Calculated properties

At the HSE06@PBE level, ordered MgSn0.5Si0.5N2 (C2) (at 16 GPa) shows a calculated VBM–CBM gap of 3.98 eV.

Measurements on unstrained In2Ge2O7 (C2/m) find a band gap of 4.43 eV. According to HSE06@PBE, pyrochlore indium germanate (-1.2% uniaxial strain along [111]) has a calculated VBM–CBM gap of 2.71 eV.